Computed values

* intermetallic RhCuAg4 in Pmmm, no. 47: PBEsol+SOC density of states within about 0.2 eV of the Fermi energy 0.605 states/eV per atom, highest spin moment of any atom 0.371 μB, largest orbital moment magnitude on any atom 0.098 μB